Calculated properties

Within r2SCAN+rVV10, monoclinic SnSb4Se7 (space group P21/m) is found to have a calculated lowest direct bandgap including spin-orbit interaction of 0.65 eV.